Simulation summary

Task: estimate the hybrid DFT (HSE06) result for Pd4SiGe3 (Pmm2) (remark: doubtful).
Answer: D(E) averaged from about 0.2 eV below to about 0.2 eV above EF 0.342 states/eV per atom

Q: What does DFT (LDA) give for Al₂Zn₂La (I4/mmm)?
A: The D(E) averaged from about 0.2 eV below to about 0.2 eV above EF is 0.307 states/eV per atom.